Compound & Symmetry & System & Theory & Remark & Result \\
\hline
LiNbO3-type lithium metatantalate & - & Rh$_{\mathrm{Li}}$ & r2SCAN with HSE06 band edges & a further charge may be stable; the carriers may be the host's own; a charge may not be stable & maximum stable charge state 5 e \\
reaction Al(CH3)3I* + Cu* → Al(CH3)2I* + Cu(CH3)* on Cu(111) & - & - & harmonic transition-state theory on r2SCAN+rVV10//rev-vdW-DF2 & the same calculation in rev-vdW-DF2 missed its lab check on barriers; the path may rise further; only an estimate, as no saddle converged & log10 of the reverse rate coefficient in s⁻¹ per surface site at 300 °C, for unit coverages of the reacting species 2.7 \\
dissociation of adsorbed HCHO to adsorbed CH$_2$ and O on Rh(111) with 1.9 preadsorbed acetylacetonate ligands per nm² & - & 1.57 nm² cell, acac: acetylacetonate & harmonic transition-state theory on RPBE//rev-vdW-DF2 & - & log10 of the forward rate coefficient in s⁻¹ at 200 °C 1.4; log10 of the forward rate coefficient in s⁻¹ at 300 °C 3.5; log10 of the forward rate coefficient in s⁻¹ at 400 °C 4.9; log10 of the reverse rate coefficient in s⁻¹ per surface site at 300 °C, for unit coverages of the reacting species 3.6 \\
amorphous phase of In-Ga-Zn-O with 5:1:3 cation stoichiometry & - & O atom (bonded to 2 In and 2 Zn at 1.99 to 2.27 Å) (the lower in coupling of 2 such), melt-quench model no. 5, without defects & r2SCAN with semicore states & such values missed their lab check; a learned potential made the glass & ¹⁷O quadrupolar coupling constant C_Q -1.51 MHz \\
w-aluminium nitride & - & H$_{\mathrm{i}}$–Zn$_{\mathrm{Al}}$ pair, charge -1, spin 1/2, about Cs symmetry, nucleus: N with 4 Al at 1.88 to 1.91 Å, 2.33 Å from the atom with the most spin & HSE06 hybrid DFT & this charge is never the stable one & ¹⁴N Fermi contact hyperfine constant 8.62 MHz; nitrogen-14 anisotropic hyperfine parameter (A∥ − a)/2 2.92 MHz; C$_Q$(¹⁴N) -0.09 MHz; integrated spin magnetization in the atom's Voronoi volume 0.052 electrons; integrated s spin density inside the atomic PAW sphere 0.004 electrons; l = 1 component of the spin population in the atom's PAW sphere 0.035 electrons \\
freestanding (001)-oriented HfO$_2$ thin film 3 cation layers thick, cut from the ferroelectric orthorhombic Pca2_1 phase & - & P along c, adsorption of 1 OH⁻ on the P+ surface and 1 H⁺ on the P− surface per 26 Å² & HSE06 on r2SCAN+rVV10 geometries & not checked against measurements; the bare film is only metastable & E$_{ads}$ per charge pair put on the faces of the bare film by taking up H$_2$O (negative if favourable) -3.299 eV \\
amorphous In-Ga-Zn oxide (In:Ga:Zn = 1:4:1) & - & H atom (neighbours Ga at 1.56 Å (which has 3 O); nearest O at 2.37 and 2.48 Å) at an O vacancy holding two H (charge 0; as two H on metals; the missing O was bonded to 2 Ga and 1 Zn; nearest metals Ga at 1.8 Å, Ga at 2.4 Å, Zn at 2.6 Å, Ga at 3.0 Å and Ga at 3.6 Å) & r2SCAN meta-GGA & such values missed their lab check, which had only other elements; a learned potential made the glass; includes a lasting rearrangement of the glass & ²H quadrupole coupling constant C_Q 0.074 MHz; EFG asymmetry parameter η 0.15 \\
free-standing rutile (P42/mnm) TiO$_2$(110) slab with 6 cation layers & - & 2×1 surface cell, unpassivated surfaces, 2 Gd_Ti and 1 V_O per 38 Å² supercell, dopants in the central layers of the slab & LDA on r2SCAN+rVV10 geometries & not checked against measurements & solution energy (taking up bixbyite Gd2O3 and giving off rutile TiO2) 0.705 eV per Gd; unsigned change in vacuum-level step relative to the undoped film 0.75 eV \\
rhombohedral perovskite lanthanum aluminium oxide & - & N$_{\mathrm{O}}$–N$_{\mathrm{O}}$ pair, energetically preferred configuration in each charge state & DD-r2SCAN & rough, as the host's stress is far from linear; depends on the cell's size; not checked against measurements & algebraically smallest eigenvalue of P$_{ij}$, the elastic dipole tensor, in the +4 charge state with E$_F$ at the valence-band edge (positive if the crystal expands) 22.0 eV; intermediate principal double-force moment of the defect (elastic dipole, positive = expansive), charge +4, Fermi level at the top of the valence band 25.3 eV; largest principal value of the elastic dipole tensor in charge state +4 with the Fermi level at the VBM (positive for lattice expansion) 30.1 eV \\
zinc-blende gallium monophosphide & F$\bar{4}$3m & P$_{\mathrm{Ga}}$, charge -1, spin 1/2, about C3v symmetry, nucleus: Ga with 4 P at 2.32 to 2.38 Å, 4.66 Å from the atom with the most spin, mean of 3 alike & HSE06 hybrid DFT & the isotropic part lacks core polarization & smallest-magnitude principal value of the ⁶⁹Ga hyperfine tensor -3.81 MHz; gallium-69 hyperfine parameter along the principal axis of second-strongest coupling -4.66 MHz; ⁶⁹Ga A-tensor eigenvalue of largest magnitude -4.83 MHz \\
wurtzite BeO & P63mc & interstitial S, in the lowest form on its migration path & DFT (PBEsol) & a rival form or path lies close; not checked against measurements & relaxation volume (charge state +2, electron reservoir at the VBM) 20.0 Å^3; Ω$_{rel}$ for q = +2 with E$_F$ at the conduction-band minimum 35.4 Å^3 \\
Si(100)-(2×1), with one H on each dimer atom & - & band of the skeletal bend at C bonded to two C and O (mixed with the rock of CH3 bonded to C; the 3rd highest in wavenumber of 4 such; 2 modes per cell) at the reacting site after the step Si-H* + Ir(acac)3 → Si-Ir(acac)2* + Hacac, 1.2 nm² cell & rev-vdW-DF2 & not checked against measurements; the product may have lower forms & infrared intensity per cell for polarization perpendicular to the surface 0.4 km/mol \\
oxidation of the Si-H bond of Si(GeH$_3$)$_3$-H (SiGe cluster model) by H$_2$O$_2$(aq) with F⁻(aq) & - & 3 extra explicit H2O, preassociated etchant at 1 mol/L, multistep oxidation & LC-ωPBE-D3(BJ)/SMD//B3LYP-D4 & this method missed its lab check & Gibbs energy change ΔG for forming the prereaction complex from the separated reactants at 25 °C 20.8 kJ/mol; Gibbs free energy change at 25 °C from the separated reactants to transition state 1 (Si-F bond-forming step) 64.4 kJ/mol; G$_{rel}$ of the intermediate (adduct, 25 °C, separated reactants as reference) 57.5 kJ/mol; free energy of the second transition state (H–O bond forming, Si–H and O–O bonds breaking, hydrogen transfer) with respect to the isolated reactants at 25 °C 157.9 kJ/mol; G(product complex) − G(separated reactants) at 25 °C -384.4 kJ/mol \\
the aqueous cleavage of the Zr-O bond of Zr(OH)F2-OZr(OH)3 (a cluster model of ZrO2) by H3PO4 & - & 3 further explicit waters, etchant at 1 mol/L, a path on which the metal first binds the new group & ωB97M-V/SMD//B3LYP-D4 & this method missed its lab check; includes the metal's uptake of water; the metal may hold too few waters; forms with a further bridge, which can be much lower, were left out & relative electronic energy of the pre-reactive complex (separated reactants set to zero) -176.5 kJ/mol; electronic energy of transition state 1 (zirconium–oxygen bond formation) referenced to the infinitely separated reactants -172.1 kJ/mol; electronic energy of INT1 (scissile bond intact, new group other than water bound to the metal) relative to the isolated reactants -226.9 kJ/mol; electronic energy of the second transition state (hydrogen transfer) with respect to the isolated reactants -201.6 kJ/mol; relative electronic energy of intermediate 2 with the bond uncleaved and a new ligand other than water at the metal center (separated reactants = 0) -221.9 kJ/mol; electronic energy of transition state 3, where the zirconium–oxygen bond forms, relative to infinitely separated reactants -191.0 kJ/mol \\
HfSiO4 & I41/amd & Al on Si's site next to interstitial H, in its lowest form at each charge & r2SCAN meta-GGA & the pair may not be bound; not checked against measurements & relaxation volume (charge state -2, electron reservoir at the VBM) 9.0 Å^3; Ω$_{rel}$ for q = -2 with E$_F$ at the conduction-band minimum 1.1 Å^3; change in formation energy per unit tensile biaxial strain in the (001) plane for charge state -2 with the Fermi level at the valence band maximum -33 meV/%; rate of change of the formation energy with uniaxial-stress tensile strain along [100], q = -2, Fermi energy at the valence band edge, lowest value over orientations -27 meV/%; upper limit over orientations of the formation energy vs. tensile strain slope, uniaxial stress along [100], charge -2, Fermi energy at the valence band edge -4 meV/% \\
amorphous In-Zn oxide (In:Zn = 1:5) & - & Zn atom (bonded to 4 O; 2.35 Å from the defect) (the higher in coupling of 2 such) at interstitial H (charge -1; as a hydroxyl; nearest metals Zn at 2.3 Å, Zn at 2.3 Å, Zn at 2.6 Å, In at 2.6 Å and In at 2.6 Å) & LAK on r2SCAN geometries & such values missed their lab check; a learned potential made the glass; metals trap two of the electrons, and in HSE06 such forms are almost never as stable as charge +1; the sign means little, as η is near 1 & zinc-67 quadrupolar coupling C_Q 20.6 MHz \\
TiB2 & P6/mmm & Os migration by the vacancy mechanism, on Ti's site, paired with a vacancy of Ti & r2SCAN meta-GGA & - & q$_{Bader}$(Os) at the transition state 0.02 e; transition-state osmium magnetic moment 0.17 μB; defect relaxation volume in the saddle-point configuration 5.9 Å^3; shortest Os-B interatomic distance at the saddle point 2.03 Å; shortest Os-Ti interatomic distance at the saddle point 2.38 Å \\
amorphous phase of In-Ga-Zn-O with 10:1:1 cation stoichiometry & - & nearest metal to an H on metal at an O vacancy holding one H (charge +1) & HSE06 ΔSCF on r2SCAN geometries & not checked against measurements; a learned potential made the glass; without the cell's charged background, about 0.2 eV higher per unit of positive charge; some sites aren't minima in HSE06 & Ga 2p XPS binding-energy shift from the element's average in the defect-free film (mean over 6 Ga-occupied sites) 0.19 eV; ΔE$_B$(Ga 2p) relative to the Ga average in the defect-free film (minimum of 6 Ga sites) -0.04 eV; maximum ΔE$_B$(Ga 2p) over 6 Ga-occupied sites, referenced to the mean for Ga in the defect-free film 0.73 eV \\
an O vacancy near the interface of orthorhombic HfO2(100) on amorphous Al2O3 & - & 2.8 Å into the orthorhombic HfO2 from interface 2, at a site bonded to 4 Hf & HSE06 hybrid DFT & one site in one model; a metastable level; this method missed its lab check & vertical trap level above E$_V$ of orthorhombic HfO$_2$ for charge +1 to 0 4.81 eV; ionic relaxation energy in charge state 0 after a vertical transition from charge state +1 1.10 eV; vertical trap level above E$_V$ of orthorhombic HfO$_2$ for charge 0 to +1 2.60 eV; ionic relaxation energy in charge state +1 after a vertical transition from charge state 0 1.11 eV; mass-weighted displacement ΔQ between charge states +1 and 0 3.8 amu^½ Å \\
the aqueous oxidation of the Si-Si bond of SiH-Si at a corner of a ten-atom cage cut from silicon and capped with H, as on a (111) face (a cluster model of silicon) by peracetic acid with HF & - & 3 further explicit waters, etchant at 1 mol/L, its parts already together, multistep oxidation & B3LYP-D4/C-PCM & this method missed its lab check & Gibbs free energy increase at 25 °C between the two points that define the ωB97M-V barrier 122.5 kJ/mol \\
reaction of the OH⁻ anion with Ge(OH)–OGeOH (model compound for GeO) that cleaves the Ge–O linkage in water & - & extra explicit waters: 3, etchant: 1 M, mechanism: associative & PBE0-D3(BJ)/SMD//B3LYP-D4 & this method missed its lab check; the change with temperature is unreliable & base-10 logarithm of the per-bond Eyring rate in s⁻¹ at 80 °C and an etchant concentration of 1 mol L⁻¹ 2.5 \\
4H-carborundum & P6$_3$mc & H$_{\mathrm{i}}$–Be$_{\mathrm{Si}}$ pair, energetically preferred configuration in each charge state & r2SCAN meta-GGA & not checked against measurements & algebraically smallest eigenvalue of P$_{ij}$, the elastic dipole tensor, in the -1 charge state with E$_F$ at the valence-band edge (positive if the crystal expands) -0.8 eV; intermediate principal double-force moment of the defect (elastic dipole, positive = expansive), charge -1, Fermi level at the top of the valence band -0.8 eV; largest principal value of the elastic dipole tensor in charge state -1 with the Fermi level at the VBM (positive for lattice expansion) 13.2 eV \\
diamond-cubic germanium & - & P$_{\mathrm{Ge}}$–P$_{\mathrm{Ge}}$ pair, spin state with total moment 0 μB for defect charge +2 and 1 μB for defect charge +1 & HSE06 hybrid DFT & the pair isn't bound at some charges; such barriers missed their lab check, and real ones can be far lower & height of the crossing point above the initial-state minimum in the configuration coordinate diagram, hole capture at q = +1 0.03 eV \\
Ge4SeS3 & P-1 & Er on Ge's site, an ordered alloy, on the 2i site with 3 S neighbours at a mean 2.44 Å, with the pure elements as reservoirs & HSE06 hybrid DFT & the guest's 4f shell is frozen; not checked against measurements & E$_{form}$ (E$_F$ at midgap) -3.73 eV; favoured charge state with the Fermi energy at the middle of the band gap 1 e; charge-state +1 formation energy (E$_F$ at the VB maximum) -4.55 eV \\
OH-terminated SiO$_2$(101) (α-cristobalite, single silanols, 4.9 OH nm⁻²) & - & etch step (*O)SiCl3 + HF(g) → *OH + SiCl3F(g) (HF breaking the last Si-O back bond; once the site has reacted with 2 HCl), lateral cell size: 1.63 nm² & rev-vdW-DF2//r2SCAN+rVV10 & not checked against measurements & pre-reaction adsorption energy (negative = favorable) -0.65 eV; relative energy of the separated products (separated reactants = 0) -0.04 eV; energy change on forming the adsorbed products from the separated reactants -0.29 eV; desorption energy of the gas-phase product 0.25 eV \\
InGaZnO$_4$ in non-crystalline form & - & reaction Ga-O + H2O → Ga-OH + H-O of one molecule with one Ga-O bond, at one 1.87 Å bond picked as typical, with the attacked Ga bonded to 5 O, and the leaving O to 1 Ga, 2 Zn and 1 In at angles of 103°, 106° and 131° to the bond, with the molecule beside it, before it reacts & r2SCAN+rVV10 & a learned potential made the glass; other bonds change too & Ga(attacked)–O(leaving) distance 1.86 Å; distance of the molecule's oxygen atom from the attacked gallium atom 3.83 Å; O–H distance (O from the molecule, H the transferred atom) 0.98 Å; leaving O–transferred H separation 4.04 Å \\
Al(CH3)3 adsorbed on Pt(111) & - & - & r2SCAN+rVV10//rev-vdW-DF2 & the same calculation in rev-vdW-DF2 missed its lab check on binding energies; a bond is so stretched that an adsorbate may be little more than its pieces & harmonic-oscillator adsorption free energy at 10 Pa, 200 °C -1.74 eV; harmonic-oscillator adsorption free energy at 10 Pa, 300 °C -1.45 eV; harmonic-oscillator adsorption free energy at 10 Pa, 400 °C -1.16 eV \\
gallium zinc oxide (amorphous, 1 Ga per 2 Zn) & - & O atom (bonded to 1 Ga and 2 Zn; 2.83 Å from the defect) at interstitial H (charge +1; as a hydroxyl; nearest metals Zn at 2.3 Å, Zn at 2.4 Å, Ga at 2.5 Å, Zn at 2.5 Å and Zn at 2.5 Å) & r2SCAN meta-GGA & such values missed their lab check; a learned potential made the glass & ¹⁷O quadrupolar coupling constant C_Q 5.33 MHz; EFG asymmetry parameter η 0.30 \\
the gas-phase oxidative addition Rh(C2H4)2(acac) + GeH4 → RhH(C2H4)2(GeH3)(acac) & - & acac: acetylacetonate & transition-state theory with Eckart tunneling on ωB97M-V//ωB97X-D3(BJ) & this method missed its lab check on rates; may be far slower at low pressure & log10 of the reaction efficiency k/k$_{coll}$ at 100 °C in the high-pressure limit -9.3; log10 of the reaction efficiency k/k$_{coll}$ at 200 °C in the high-pressure limit -8.2; log10 of the reaction efficiency k/k$_{coll}$ at 300 °C in the high-pressure limit -7.5; log10 of the reaction efficiency k/k$_{coll}$ at 400 °C in the high-pressure limit -7.0 \\
zircon-type ZrSiO$_4$ & - & N$_{\mathrm{O}}$–N$_{\mathrm{O}}$ pair, charge -1, spin 1/2, about C1 symmetry, nucleus: N with 1 Si at 1.71 Å and 2 Zr at 2.16 to 2.26 Å, part of the defect and with the most spin & HSE06 hybrid DFT & this charge is never the stable one & ¹⁴N Fermi contact hyperfine constant 22.1 MHz; nitrogen-14 anisotropic hyperfine parameter (A∥ − a)/2 35.4 MHz; C$_Q$(¹⁴N) 5.46 MHz; EFG asymmetry parameter η 0.27; integrated spin magnetization in the atom's Voronoi volume 0.783 electrons; integrated s spin density inside the atomic PAW sphere 0.017 electrons \\
TaN & P-6m2 & free-standing 3.03 nm thick (0001) film, 21 atomic layers, both faces Ta-terminated, 300 K, current along [11-20] & PBEsol + non-self-consistent spin-orbit coupling on rescaled r2SCAN geometries & not checked against measurements; functionals differ widely on its moments & G$_{ball}$/W (ΔE$_F$ = -0.2 eV) 10.9 G₀/nm; G$_{ball}$/W (ΔE$_F$ = -0.1 eV) 9.92 G₀/nm; G$_{ball}$/W (ΔE$_F$ = +0.1 eV) 7.19 G₀/nm; G$_{ball}$/W (ΔE$_F$ = +0.2 eV) 6.02 G₀/nm \\
h-boron nitride & P6$_3$/mmc & Mg$_{\mathrm{B}}$–Mg$_{\mathrm{B}}$ pair, at the measured lattice, charge -1, spin 1/2, about C1 symmetry, nucleus: Mg with 4 N at 1.92 to 2.27 Å, part of the defect, 1.92 Å from the atom with the most spin & PBEsol on HSE06 geometries & this charge is never the stable one; the sign means little, as η is near 1 & ²⁵Mg NQCC 10.3 MHz \\